DFT results

corundum (Al₂O₃), O-O pair (Oᵢ–Oᵢ), charge +1, spin 1/2, about C1 symmetry, nucleus: O with 4 Al at 1.84 to 2.05 Å, 2.25 Å from the atom with the most spin by hybrid DFT (HSE06) -> ¹⁷O isotropic hyperfine coupling constant -25.5 MHz, ¹⁷O dipolar hyperfine coupling T (A∥ = a_iso + 2T) -16.4 MHz, oxygen-17 quadrupole coupling constant (QCC) 2.01 MHz, EFG asymmetry (V_xx − V_yy)/V_zz 0.21, local spin population from Voronoi analysis 0.091 electrons, site-projected net spin of s character (PAW sphere) 0.004 electrons
ordered Hf₀.₅Zr₀.₅O₂ (Pc, #7), H-H pair (Hᵢ–Hᵢ), polar orthorhombic phase, Hf and Zr in alternate (001) planes, charge -1, spin 1/2, about C1 symmetry, nucleus: O with 1 H at 2.02 Å, 2 Hf at 2.06 to 2.07 Å and 1 Zr at 2.25 Å, 2.25 Å from the atom with the most spin by hybrid DFT (HSE06) (remark: this charge is never the stable one) -> ¹⁷O isotropic hyperfine coupling constant -15.8 MHz, ¹⁷O dipolar hyperfine coupling T (A∥ = a_iso + 2T) -3.23 MHz, oxygen-17 quadrupole coupling constant (QCC) 1.45 MHz, EFG asymmetry (V_xx − V_yy)/V_zz 0.57, local spin population from Voronoi analysis 0.021 electrons, site-projected net spin of s character (PAW sphere) 0.002 electrons
C (Fd3̄m, #227), substitutional O impurity (O_C), charge +1, spin 1/2, about C3v symmetry, nucleus: O with 3 C at 1.53 Å, part of the defect, 2.11 Å from the atom with the most spin by DD-PBE0 on HSE06 geometries -> ¹⁷O isotropic hyperfine coupling constant -201 MHz, ¹⁷O dipolar hyperfine coupling T (A∥ = a_iso + 2T) -10.8 MHz, oxygen-17 quadrupole coupling constant (QCC) 12.9 MHz, local spin population from Voronoi analysis 0.085 electrons
monoclinic HfO₂ (P2₁/c, #14), F-N pair (F_O–N_O), charge +1, spin 1/2, on the O site with 3 Hf at a mean 2.08 Å and the O site with 3 Hf at a mean 2.08 Å, about C1 symmetry, nucleus: O with 3 Hf at 2.03 to 2.15 Å, 2.72 Å from the atom with the most spin by DD-PBE0 on HSE06 geometries (remark: this charge is never the stable one) -> ¹⁷O isotropic hyperfine coupling constant -15.2 MHz, ¹⁷O dipolar hyperfine coupling T (A∥ = a_iso + 2T) -7.37 MHz, oxygen-17 quadrupole coupling constant (QCC) 0.97 MHz, local spin population from Voronoi analysis 0.044 electrons
indium gallium zinc oxide InGaZnO₄ (P2/m, #10), N interstitial (Nᵢ), Ga and Zn ordered in rows, charge +1, spin 1, about Cs symmetry, nucleus: O with 1 Zn at 2.00 Å and 3 In at 2.14 to 2.17 Å, 2.84 Å from the atom with the most spin, mean of 2 alike by hybrid DFT (HSE06) (remark: this charge is never the stable one) -> ¹⁷O isotropic hyperfine coupling constant -3.80 MHz, ¹⁷O dipolar hyperfine coupling T (A∥ = a_iso + 2T) -2.00 MHz, oxygen-17 quadrupole coupling constant (QCC) 0.92 MHz, EFG asymmetry (V_xx − V_yy)/V_zz 0.82, local spin population from Voronoi analysis 0.026 electrons, site-projected net spin of s character (PAW sphere) 0.001 electrons
m-ZrO₂, C interstitial (Cᵢ), charge +1, spin 1/2, about C1 symmetry, nucleus: O with 1 C at 1.40 Å and 3 Zr at 2.19 to 2.41 Å, 1.4 Å from the atom with the most spin by r2SCAN on HSE06 geometries (remark: this charge is never the stable one; in a test radical the isotropic part was over 25% off the all-electron value) -> ¹⁷O isotropic hyperfine coupling constant -26.8 MHz, ¹⁷O dipolar hyperfine coupling T (A∥ = a_iso + 2T) -15.0 MHz
low quartz (SiO₂), F-Ge pair (F_O–Ge_Si), charge 0, spin 1/2, about C1 symmetry, nucleus: O with 2 Si at 1.61 to 1.62 Å, 2.8 Å from the atom with the most spin by hybrid DFT (HSE06) -> ¹⁷O isotropic hyperfine coupling constant -62.3 MHz, ¹⁷O dipolar hyperfine coupling T (A∥ = a_iso + 2T) -8.47 MHz, oxygen-17 quadrupole coupling constant (QCC) -5.47 MHz, EFG asymmetry (V_xx − V_yy)/V_zz 0.25, local spin population from Voronoi analysis 0.078 electrons, site-projected net spin of s character (PAW sphere) 0.007 electrons
zinc oxide ZnO, N-vacancy pair (N_O–V_Zn), charge -2, spin 1/2, about Cs symmetry, nucleus: O with 3 Zn at 1.88 to 1.89 Å, 3.6 Å from the atom with the most spin, mean of 2 alike by r2SCAN on HSE06 geometries (remark: in a test radical the isotropic part was over 25% off the all-electron value) -> ¹⁷O isotropic hyperfine coupling constant -1.77 MHz, ¹⁷O dipolar hyperfine coupling T (A∥ = a_iso + 2T) -1.08 MHz
3C-SiC, O-vacancy pair (O_C–V_C), 3C polytype, charge +1, spin 1/2, about Cs symmetry, nucleus: O with 3 Si at 1.84 to 1.85 Å, part of the defect, 3.72 Å from the atom with the most spin by hybrid DFT (HSE06) -> ¹⁷O isotropic hyperfine coupling constant 4.52 MHz, ¹⁷O dipolar hyperfine coupling T (A∥ = a_iso + 2T) 0.25 MHz, oxygen-17 quadrupole coupling constant (QCC) 6.54 MHz, EFG asymmetry (V_xx − V_yy)/V_zz 0.01, local spin population from Voronoi analysis -0.005 electrons, p contribution to the site's PAW-sphere spin magnetisation -0.002 electrons
A-type La₂O₃, vacancy on the La sublattice (V_La), charge -2, spin 1/2, about Cs symmetry, nucleus: O with 4 La at 2.36 to 2.53 Å, 2.98 Å from the atom with the most spin by DD-PBE0 on HSE06 geometries (remark: this charge is never the stable one; the state is in doubt) -> ¹⁷O isotropic hyperfine coupling constant -3.61 MHz, ¹⁷O dipolar hyperfine coupling T (A∥ = a_iso + 2T) -5.00 MHz, oxygen-17 quadrupole coupling constant (QCC) -1.13 MHz, local spin population from Voronoi analysis 0.028 electrons
sinoite (Si₂N₂O), Al-vacancy pair (Al_Si–V_N), charge +1, spin 1/2, about C1 symmetry, nucleus: O with 2 Si at 1.59 to 1.66 Å, 1.59 Å from the atom with the most spin by PBEsol on HSE06 geometries (remark: this charge is never the stable one; not fully relaxed) -> ¹⁷O isotropic hyperfine coupling constant -24.2 MHz, ¹⁷O dipolar hyperfine coupling T (A∥ = a_iso + 2T) -7.07 MHz, oxygen-17 quadrupole coupling constant (QCC) -5.29 MHz, local spin population from Voronoi analysis 0.046 electrons